Relaxed structures from a DFT study of these cases:
- a Ga vacancy with added H near the interface of amorphous SiO2 on β-Ga2O3(-201)
- a Ga vacancy near the interface of amorphous SiO2 on β-Ga2O3(-201)

They can include metastable forms and reference structures, such as a clean host or a free molecule. Learned potentials proposed many of the starting structures, and made any amorphous part.

A periodic cell (Ga59HO156Si33), relaxed in r2SCAN:
249
Lattice="10.5862 0 0 0.3246 10.5813 0 0 0 27.0751" pbc="T T T"
Ga 4.122 6.854 0.309
Ga 8.018 0.602 0.381
Ga 10.287 2.9 0.645
Ga 1.785 4.774 0.686
O 9.806 1.117 0.839
O 3.54 5.176 0.833
O 5.849 7.184 0.904
O 8.073 9.402 0.898
O 1.455 3.035 1.105
O 8.988 6.547 1.063
O 2.086 0.33 1.222
Ga 6.401 8.848 1.329
O 10.787 8.887 1.27
O 6.965 1.651 1.415
O 3.057 8.011 1.384
O 4.14 2.388 1.47
O 6.32 4.489 1.457
O 5.159 10.12 1.522
O 9.096 3.874 1.577
O 0.862 5.987 1.688
Ga 4.583 4.1 2.211
Ga 0.182 0.084 2.278
Ga 5.337 1.222 2.338
Ga 7.466 3.251 2.307
Ga 6.612 6.115 2.333
Ga 9.063 8.461 2.272
Ga 2.499 2.105 2.399
Ga 1.509 7.55 2.439
Ga 3.552 9.611 2.42
Ga 9.721 5.471 2.546
O 7.231 8.001 2.979
O 0.813 1.538 3.304
O 1.74 9.321 3.329
O 9.55 10.062 3.255
O 3.511 0.749 3.449
O 3.009 3.689 3.392
O 5.111 5.684 3.396
O 10.079 7.292 3.415
O 5.803 2.882 3.452
O 7.979 5.318 3.457
O 6.386 0.102 3.633
O 8.557 2.291 3.647
O 0.166 4.391 3.735
O 4.567 8.538 3.677
O 2.362 6.542 3.793
Ga 8.056 0.616 4.149
Ga 10.253 2.694 4.195
Ga 1.88 4.826 4.241
Ga 4.085 6.874 4.289
Ga 6.224 9.044 4.26
Ga 1.588 9.425 5.222
Ga 3.426 0.943 5.29
Ga 5.602 3.101 5.256
Ga 7.792 5.225 5.302
Ga 9.976 7.323 5.284
O 1.068 7.779 5.848
O 5.108 1.42 5.857
O 7.291 3.554 5.866
O 9.478 5.662 5.892
O 3.258 9.845 5.859
O 0.08 0.057 5.956
O 7.907 0.722 6.025
O 2.27 2.167 6.024
O 6.6 6.412 6.042
O 8.742 8.503 5.962
O 10.1 2.834 6.061
O 4.459 4.279 6.079
O 1.717 4.941 6.1
O 3.9 7.044 6.134
O 6.035 9.157 6.082
Ga 0.716 1.582 7.034
Ga 9.43 10.046 6.972
Ga 6.12 0.366 7.064
Ga 8.317 2.481 7.079
Ga 2.911 3.685 7.094
Ga 10.509 4.571 7.117
Ga 5.077 5.798 7.142
Ga 2.11 6.676 7.101
Ga 7.234 7.901 7.096
Ga 4.279 8.797 7.147
O 9.522 1.225 8.046
O 7.652 9.673 8.001
O 1.137 3.321 8.099
O 0.546 6.109 8.1
O 2.713 8.213 8.11
O 4.917 10.358 8.138
O 6.793 1.851 8.169
O 8.941 3.985 8.162
O 3.324 5.437 8.15
O 5.509 7.574 8.17
O 10.424 8.969 8.196
O 1.725 0.5 8.252
O 3.936 2.606 8.322
O 6.109 4.729 8.352
O 8.235 6.852 8.38
Ga 1.522 9.411 8.8
Ga 3.387 0.947 8.921
Ga 5.609 3.055 8.937
Ga 9.959 7.3 8.854
Ga 7.779 5.171 9.005
Ga 7.46 9.817 9.797
Ga 9.38 1.342 9.887
Ga 1.031 3.426 9.962
Ga 3.221 5.565 10.014
Ga 5.396 7.739 10.059
O 9.154 10.249 10.376
O 0.46 1.778 10.511
O 2.7 3.882 10.553
O 4.908 6.04 10.598
O 1.37 9.484 10.631
O 3.165 1.121 10.738
O 10.409 4.595 10.722
O 9.986 7.425 10.659
O 6.989 8.316 10.734
O 4.174 8.911 10.74
O 5.522 3.155 10.793
O 7.564 5.002 10.841
O 2.063 6.745 10.792
O 6.111 0.26 10.989
O 8.348 2.286 11.163
Ga 10.278 9.145 11.507
Ga 0.432 6.174 11.675
Ga 2.621 8.363 11.713
Ga 8.912 4.076 11.782
Ga 5.869 4.865 11.765
Ga 1.454 0.717 11.861
Ga 3.56 2.808 11.939
Ga 6.391 1.927 12.042
Ga 4.518 10.476 11.962
H 8.503 7.908 12.23
Ga 7.197 9.691 12.468
O 10.376 0.145 12.574
O 8.764 8.754 12.633
O 2.852 9.998 12.704
O 4.7 1.562 12.777
O 4.245 4.415 12.77
O 0.684 7.87 12.81
Ga 9.093 1.35 12.862
O 1.937 2.308 12.867
O 9.34 5.62 12.873
O 1.423 5.094 12.951
O 6.847 3.579 13.148
O 3.452 7.297 13.096
O 7.429 0.753 13.205
O 6.082 6.274 13.225
O 5.592 9.389 13.232
O 9.684 3.02 13.26
Ga 3.078 5.587 13.51
O 7.256 7.083 13.591
Ga 0.811 3.501 13.692
Ga 5.04 7.791 13.816
Si 8.553 6.178 14.162
Si 0.399 7.896 14.418
Si 6.894 3.752 14.793
O 9.51 7.286 14.863
O 0.762 9.365 14.944
O 7.888 5.024 15.077
O 1.417 6.841 15.086
O 0.681 4.143 15.41
O 7.511 2.425 15.479
O 5.439 3.989 15.504
O 4.856 7.294 15.511
O 9.198 0.375 15.631
O 3.074 5.193 15.587
Si 1.413 5.464 15.923
Si 0.42 10.431 16.1
O 1.106 1.119 16.306
Si 8.034 1.217 16.399
O 3.142 2.834 16.409
Si 4.101 4.13 16.38
Si 4.836 8.085 16.871
O 3.897 9.426 16.885
O 6.795 0.356 16.983
O 6.372 8.487 17.24
Si 2.056 2.018 17.295
O 0.898 5.842 17.387
O 0.457 9.544 17.442
O 8.859 1.74 17.683
O 4.392 4.622 17.901
O 4.195 7.192 18.074
Si 6.714 9.812 18.092
O 3.002 1.111 18.224
O 8.033 4.138 18.187
O 1.223 2.95 18.333
Si 3.773 10.165 18.337
O 9.1 6.423 18.698
Si 4.816 5.912 18.824
O 6.42 6.114 18.799
Si 10.722 6.252 18.757
Si 8.397 2.718 18.859
Si 0.96 9.203 18.939
O 5.314 10.147 18.904
Si 7.852 5.465 19.099
O 7.957 9.537 19.096
O 2.538 9.485 19.159
O 0.738 7.643 19.267
O 7.044 2.167 19.574
Si 0.562 3.445 19.74
O 0.479 5.059 19.775
O 9.656 2.826 19.864
O 10.534 10.088 19.857
O 4.272 5.86 20.343
Si 8.995 9.8 20.316
O 7.854 4.992 20.646
Si 6.947 1.552 21.082
O 1.356 3.054 21.069
O 8.127 0.468 21.161
O 5.51 0.858 21.328
O 9.095 8.546 21.338
O 3.325 10.273 21.727
Si 7.282 4.362 22.03
Si 4.371 5.579 21.953
O 3.533 2.304 22.11
O 7.323 2.745 22.095
Si 4.13 0.824 22.169
O 5.715 4.716 22.193
Si 2.321 3.331 22.33
O 3.007 4.794 22.358
O 0.893 8.776 22.541
Si 9.834 8.648 22.785
Si 2.167 9.772 22.818
O 4.505 6.88 22.915
O 8.264 4.928 23.171
O 1.182 0.58 23.282
O 9.296 10.003 23.511
O 9.333 7.341 23.601
O 4.497 0.566 23.723
O 1.484 3.082 23.721
O 3.062 9.192 24.028
Si 8.269 6.222 24.142
O 6.733 6.651 24.25
Si 0.938 1.708 24.392
Si 5.225 7.203 24.366
O 5.545 8.79 24.589
Si 4.402 9.902 24.645
O 9.947 1.601 24.756
Si 9.011 0.247 24.9
O 8.708 5.791 25.62
O 4.291 6.722 25.578
O 7.69 0.731 25.662
O 1.704 1.403 25.801
O 9.935 9.702 25.922
O 4.101 10.433 26.144
O 0.233 7.226 26.301
O 1.814 9.36 26.329
Si 2.275 0.148 26.67
O 10.726 4.637 26.707
Si 0.381 8.773 26.695
Si 9.793 6.036 26.769

A periodic cell (Ga59HO156Si33), relaxed in r2SCAN:
249
Lattice="10.5862 0 0 0.3246 10.5813 0 0 0 27.0751" pbc="T T T"
Ga 4.097 6.847 0.306
Ga 7.993 0.599 0.38
Ga 10.255 2.899 0.655
Ga 1.757 4.769 0.698
O 9.779 1.115 0.847
O 3.511 5.172 0.837
O 5.82 7.178 0.913
O 8.047 9.398 0.895
O 1.421 3.031 1.117
O 8.974 6.554 1.065
O 2.073 0.334 1.224
Ga 6.376 8.843 1.335
O 10.768 8.896 1.271
O 6.933 1.643 1.416
O 3.029 8.001 1.392
O 4.108 2.382 1.479
O 6.286 4.482 1.469
O 5.13 10.111 1.53
O 9.059 3.872 1.581
O 0.835 5.976 1.71
Ga 4.549 4.092 2.221
Ga 0.146 0.078 2.287
Ga 5.307 1.214 2.346
Ga 7.432 3.24 2.314
Ga 6.573 6.109 2.346
Ga 9.036 8.452 2.269
Ga 2.466 2.094 2.408
Ga 3.522 9.605 2.428
Ga 1.482 7.543 2.45
Ga 9.686 5.463 2.554
O 7.2 7.998 2.984
O 0.78 1.526 3.316
O 1.708 9.313 3.341
O 9.517 10.05 3.264
O 2.969 3.684 3.398
O 5.072 5.677 3.406
O 10.042 7.285 3.426
O 3.478 0.74 3.462
O 5.769 2.872 3.46
O 7.944 5.313 3.466
O 6.354 0.094 3.645
O 8.523 2.274 3.654
O 10.708 4.375 3.748
O 4.533 8.531 3.689
O 2.323 6.536 3.814
Ga 8.024 0.601 4.169
Ga 10.217 2.677 4.214
Ga 1.836 4.817 4.247
Ga 4.048 6.868 4.301
Ga 6.191 9.038 4.273
Ga 1.546 9.413 5.237
Ga 3.387 0.929 5.303
Ga 5.563 3.083 5.266
Ga 7.75 5.206 5.311
Ga 9.928 7.31 5.295
O 5.069 1.403 5.871
O 7.254 3.531 5.87
O 9.435 5.648 5.902
O 1.018 7.77 5.867
O 3.216 9.831 5.873
O 0.037 0.034 5.992
O 7.87 0.697 6.048
O 2.222 2.146 6.039
O 6.559 6.4 6.047
O 8.704 8.49 5.992
O 10.052 2.795 6.083
O 4.409 4.263 6.075
O 1.652 4.923 6.108
O 3.855 7.035 6.146
O 6.003 9.149 6.098
Ga 9.388 10.026 7.009
Ga 6.079 0.347 7.087
Ga 0.672 1.56 7.064
Ga 8.275 2.454 7.099
Ga 2.858 3.669 7.096
Ga 10.462 4.556 7.132
Ga 5.027 5.783 7.141
Ga 2.052 6.665 7.11
Ga 7.192 7.885 7.111
Ga 4.232 8.785 7.164
O 9.456 1.179 8.11
O 1.076 3.292 8.118
O 3.249 5.41 8.129
O 0.49 6.1 8.129
O 2.663 8.197 8.127
O 7.606 9.652 8.051
O 6.745 1.837 8.173
O 8.899 3.966 8.155
O 5.469 7.566 8.174
O 4.871 10.346 8.153
O 1.68 0.479 8.282
O 3.882 2.593 8.328
O 6.072 4.707 8.322
O 10.368 8.961 8.258
O 8.193 6.841 8.401
Ga 1.479 9.393 8.844
Ga 3.344 0.935 8.94
Ga 5.56 3.044 8.921
Ga 9.909 7.288 8.907
Ga 7.738 5.147 8.992
Ga 7.397 9.726 9.85
Ga 9.305 1.254 9.958
Ga 0.944 3.375 9.984
Ga 3.104 5.533 9.987
Ga 5.329 7.698 10.065
O 0.392 1.72 10.547
O 4.808 5.979 10.482
O 9.057 10.165 10.541
O 2.616 3.849 10.56
O 10.344 4.563 10.746
O 9.906 7.412 10.726
O 4.132 8.906 10.727
O 1.3 9.462 10.674
O 3.119 1.101 10.757
O 5.475 3.125 10.777
O 7.505 4.966 10.808
O 1.988 6.737 10.79
O 6.931 8.24 10.803
O 6.098 0.237 11.028
O 8.307 2.26 11.207
Ga 10.222 9.056 11.609
Ga 5.75 4.831 11.698
Ga 0.378 6.138 11.691
Ga 2.599 8.344 11.719
Ga 8.824 4.091 11.822
Ga 1.388 0.667 11.882
Ga 3.485 2.775 11.954
Ga 4.489 10.464 11.983
Ga 6.363 1.954 12.051
H 6.83 6.824 12.263
Ga 7.194 9.784 12.549
O 10.29 0.096 12.626
O 2.818 9.981 12.714
O 4.671 1.563 12.778
O 4.19 4.367 12.773
O 6.143 6.356 12.77
O 0.699 7.889 12.846
Ga 9.075 1.376 12.942
O 1.869 2.277 12.885
O 9.34 5.683 12.857
O 1.414 5.108 12.959
O 3.52 7.28 13.041
O 6.88 3.64 13.127
O 8.674 8.83 13.191
O 5.57 9.402 13.233
O 7.383 0.845 13.281
O 9.667 3.058 13.291
Ga 3.079 5.603 13.504
Ga 0.803 3.524 13.715
Ga 5.182 7.705 13.68
O 7.811 7.725 13.672
Si 8.706 6.38 14.162
Si 0.592 7.924 14.476
Si 6.971 3.888 14.758
O 7.813 5.293 14.97
O 9.83 7.167 15.024
O 0.887 9.414 14.972
O 1.696 6.904 15.066
O 0.753 4.222 15.417
O 5.05 7.262 15.405
O 7.668 2.606 15.478
O 5.524 4.043 15.492
O 9.298 0.492 15.564
O 3.172 5.195 15.607
Si 1.53 5.524 15.921
Si 0.496 10.508 16.084
O 1.19 1.185 16.281
Si 8.125 1.325 16.347
O 3.259 2.845 16.414
Si 4.2 4.15 16.389
Si 4.979 8.088 16.751
O 4.015 9.419 16.784
O 6.887 0.431 16.893
O 6.505 8.531 17.136
Si 2.156 2.043 17.286
O 0.992 5.938 17.363
O 0.484 9.642 17.441
O 8.934 1.786 17.664
O 4.499 4.638 17.913
O 4.323 7.21 17.964
Si 6.823 9.86 17.995
O 3.084 1.092 18.182
O 8.08 4.18 18.165
Si 3.872 10.146 18.245
O 1.329 2.972 18.332
Si 0.212 6.3 18.738
O 9.176 6.448 18.684
Si 8.455 2.761 18.837
Si 4.897 5.962 18.799
O 6.499 6.173 18.826
O 5.417 10.156 18.811
Si 1.031 9.255 18.914
O 8.068 9.606 19.01
Si 7.926 5.501 19.093
O 2.63 9.469 19.069
O 0.782 7.701 19.253
O 7.097 2.205 19.541
Si 0.636 3.48 19.719
O 0.575 5.095 19.738
O 9.722 2.877 19.83
O 10.626 10.136 19.866
O 4.301 5.951 20.305
Si 9.067 9.849 20.272
O 7.942 5.007 20.634
Si 6.976 1.578 21.044
O 8.165 0.503 21.119
O 1.399 3.076 21.062
O 5.534 0.883 21.288
O 9.131 8.592 21.297
O 3.341 10.294 21.713
Si 4.401 5.626 21.911
Si 7.319 4.388 22.001
O 3.568 2.316 22.127
O 7.336 2.77 22.067
O 5.755 4.769 22.12
Si 4.163 0.833 22.151
Si 2.361 3.352 22.325
O 3.051 4.813 22.316
O 0.905 8.805 22.539
Si 9.842 8.682 22.761
Si 2.182 9.8 22.808
O 4.515 6.903 22.908
O 8.276 4.946 23.167
O 1.204 0.611 23.273
O 9.302 10.032 23.496
O 9.322 7.374 23.567
O 4.55 0.55 23.696
O 1.514 3.108 23.715
O 3.074 9.218 24.02
Si 8.272 6.249 24.127
O 6.731 6.658 24.242
Si 0.953 1.735 24.385
Si 5.222 7.206 24.371
O 5.542 8.789 24.627
Si 4.415 9.917 24.642
O 9.96 1.62 24.745
Si 9.022 0.265 24.893
O 8.715 5.83 25.607
O 4.284 6.708 25.575
O 7.701 0.747 25.657
O 1.703 1.423 25.802
O 9.941 9.709 25.909
O 4.101 10.469 26.133
O 0.241 7.234 26.316
O 1.817 9.373 26.332
Si 2.274 0.167 26.67
O 10.702 4.642 26.717
Si 0.382 8.786 26.697
Si 9.786 6.052 26.771

A periodic cell (Ga59HO156Si33, charge +1, net moment 1 μB), relaxed in r2SCAN:
249
Lattice="10.5862 0 0 0.3246 10.5813 0 0 0 27.0751" pbc="T T T"
Ga 4.107 6.84 0.303
Ga 8.007 0.596 0.377
Ga 10.272 2.895 0.638
Ga 1.768 4.768 0.688
O 9.79 1.114 0.855
O 3.522 5.17 0.856
O 5.831 7.172 0.912
O 8.063 9.397 0.906
O 1.433 3.035 1.127
O 8.979 6.542 1.073
O 2.078 0.331 1.231
Ga 6.39 8.837 1.31
O 10.775 8.885 1.28
O 6.959 1.636 1.433
O 3.048 7.997 1.399
O 4.127 2.383 1.481
O 6.307 4.48 1.472
O 5.151 10.108 1.535
O 9.089 3.858 1.598
O 0.852 5.968 1.716
Ga 4.566 4.093 2.216
Ga 0.162 0.081 2.281
Ga 5.325 1.214 2.34
Ga 7.454 3.24 2.312
Ga 6.596 6.109 2.341
Ga 9.049 8.453 2.275
Ga 2.483 2.096 2.403
Ga 1.493 7.544 2.439
Ga 3.535 9.606 2.413
Ga 9.71 5.457 2.549
O 7.212 7.998 2.986
O 0.8 1.523 3.326
O 1.723 9.313 3.339
O 9.534 10.052 3.275
O 2.993 3.677 3.412
O 5.097 5.677 3.411
O 10.06 7.285 3.43
O 3.497 0.742 3.458
O 5.789 2.875 3.464
O 7.967 5.313 3.468
O 6.361 0.109 3.665
O 8.533 2.29 3.681
O 4.535 8.545 3.702
O 0.137 4.389 3.776
O 2.327 6.544 3.822
Ga 8.038 0.609 4.158
Ga 10.239 2.681 4.203
Ga 1.861 4.818 4.245
Ga 4.058 6.871 4.277
Ga 6.202 9.041 4.253
Ga 1.572 9.415 5.221
Ga 3.412 0.941 5.289
Ga 5.587 3.087 5.261
Ga 7.785 5.2 5.302
Ga 9.968 7.306 5.288
O 5.086 1.416 5.891
O 7.269 3.541 5.9
O 9.456 5.658 5.929
O 1.045 7.782 5.89
O 3.233 9.851 5.881
O 0.073 0.04 5.994
O 8.746 8.488 6.006
O 7.892 0.707 6.055
O 2.259 2.154 6.051
O 10.086 2.802 6.086
O 4.434 4.26 6.087
O 1.699 4.929 6.12
O 6.598 6.392 6.056
O 3.879 7.032 6.135
O 6.033 9.149 6.092
Ga 9.426 10.034 6.989
Ga 6.106 0.358 7.078
Ga 0.711 1.568 7.05
Ga 8.304 2.452 7.093
Ga 2.896 3.67 7.109
Ga 10.506 4.551 7.117
Ga 5.056 5.776 7.115
Ga 2.102 6.664 7.109
Ga 7.229 7.886 7.088
Ga 4.264 8.794 7.12
O 7.635 9.66 8.047
O 9.493 1.188 8.103
O 1.119 3.304 8.125
O 0.539 6.094 8.129
O 5.487 7.558 8.14
O 2.721 8.199 8.136
O 6.776 1.831 8.222
O 8.941 3.953 8.167
O 3.305 5.432 8.177
O 4.914 10.336 8.171
O 1.71 0.501 8.293
O 6.073 4.721 8.345
O 10.402 8.983 8.259
O 3.914 2.601 8.357
O 8.213 6.849 8.419
Ga 9.957 7.29 8.849
Ga 1.526 9.401 8.807
Ga 3.382 0.936 8.94
Ga 5.586 3.058 8.962
Ga 7.76 5.129 8.95
Ga 7.449 9.861 9.824
Ga 9.356 1.309 9.935
Ga 1.001 3.418 9.981
Ga 3.173 5.55 10.041
Ga 5.277 7.692 9.968
O 9.103 10.214 10.538
O 0.426 1.774 10.565
O 2.666 3.874 10.589
O 4.868 6.04 10.629
H 7.697 7.537 10.63
O 6.981 8.199 10.605
O 1.385 9.474 10.648
O 10.392 4.617 10.726
O 9.887 7.46 10.676
O 4.215 8.924 10.749
O 3.167 1.108 10.769
O 5.486 3.187 10.823
O 7.526 4.989 10.779
O 2.025 6.764 10.821
O 6.142 0.21 11.073
O 8.323 2.285 11.195
Ga 10.327 9.114 11.525
Ga 0.368 6.189 11.702
Ga 2.676 8.342 11.732
Ga 8.879 4.124 11.768
Ga 1.448 0.715 11.882
Ga 5.892 4.967 11.86
Ga 3.575 2.832 11.962
Ga 4.49 10.482 12.011
Ga 6.398 2.055 12.066
O 10.338 0.121 12.604
O 2.829 9.977 12.721
Ga 7.134 9.986 12.697
O 4.728 1.562 12.791
O 4.249 4.445 12.808
O 9.188 5.743 12.769
O 0.603 7.888 12.824
O 8.433 8.669 12.826
Ga 9.139 1.418 12.906
O 1.942 2.308 12.884
O 1.411 5.135 12.96
O 6.607 6.402 13.083
O 3.614 7.263 13.05
O 9.704 3.101 13.238
O 6.849 3.647 13.169
O 7.442 0.957 13.34
O 5.562 9.369 13.254
Ga 3.072 5.62 13.563
Ga 0.836 3.529 13.708
Ga 5.295 7.626 13.707
Si 8.217 6.328 13.929
O 7.97 8.138 14.043
Si 0.386 7.866 14.449
Si 6.896 3.847 14.83
O 9.562 7.105 14.873
O 7.769 5.214 15.041
O 0.691 9.347 14.954
O 1.463 6.841 15.057
O 0.712 4.144 15.424
O 5.035 7.232 15.431
O 7.585 2.566 15.53
O 5.423 4 15.505
O 9.21 0.455 15.59
O 3.089 5.225 15.611
Si 1.423 5.473 15.94
Si 0.404 10.453 16.1
O 1.118 1.118 16.272
Si 8.06 1.292 16.399
O 3.132 2.856 16.387
Si 4.1 4.139 16.403
Si 4.938 8.058 16.78
O 3.969 9.384 16.789
O 6.818 0.401 16.931
O 6.461 8.502 17.164
Si 2.073 2.005 17.275
O 0.895 5.887 17.377
O 0.428 9.57 17.441
O 8.893 1.743 17.7
O 4.398 4.614 17.923
O 4.269 7.18 17.981
Si 6.764 9.829 18.036
O 3.052 1.075 18.135
O 8.072 4.146 18.185
Si 3.817 10.125 18.244
O 1.248 2.914 18.336
O 9.118 6.435 18.723
Si 4.839 5.927 18.814
O 6.443 6.11 18.804
Si 10.736 6.264 18.771
O 5.351 10.12 18.833
Si 8.421 2.729 18.873
Si 0.979 9.215 18.925
O 8.009 9.575 19.044
Si 7.876 5.465 19.108
O 2.571 9.466 19.069
O 0.755 7.658 19.267
O 7.055 2.183 19.564
Si 0.59 3.435 19.739
O 0.523 5.051 19.753
O 9.68 2.832 19.875
O 10.573 10.103 19.863
O 4.268 5.922 20.325
Si 9.021 9.82 20.296
O 7.879 4.978 20.648
O 8.13 0.479 21.141
Si 6.938 1.553 21.067
O 1.385 3.041 21.064
O 5.498 0.854 21.289
O 9.101 8.564 21.317
O 3.308 10.277 21.723
Si 4.367 5.604 21.933
Si 7.276 4.359 22.025
O 3.546 2.299 22.147
O 7.296 2.742 22.093
Si 4.133 0.812 22.16
O 5.714 4.741 22.154
Si 2.335 3.332 22.334
O 3.012 4.798 22.332
O 0.883 8.781 22.549
Si 9.822 8.654 22.775
Si 2.159 9.776 22.822
O 4.492 6.888 22.919
O 8.249 4.921 23.177
O 1.178 0.584 23.296
O 9.283 10.007 23.509
O 9.308 7.347 23.585
O 4.534 0.527 23.701
O 1.483 3.091 23.721
O 3.056 9.197 24.032
Si 8.252 6.224 24.134
O 6.714 6.64 24.254
Si 0.926 1.721 24.392
Si 5.205 7.188 24.377
Si 4.399 9.899 24.649
O 5.523 8.768 24.651
O 9.933 1.611 24.755
Si 9.003 0.251 24.895
O 8.698 5.805 25.617
O 4.267 6.682 25.581
O 7.681 0.73 25.665
O 1.673 1.419 25.818
O 9.932 9.71 25.925
O 4.088 10.465 26.138
O 0.229 7.226 26.319
O 1.812 9.363 26.346
Si 2.263 0.163 26.67
O 10.707 4.636 26.719
Si 0.374 8.778 26.698
Si 9.777 6.041 26.767
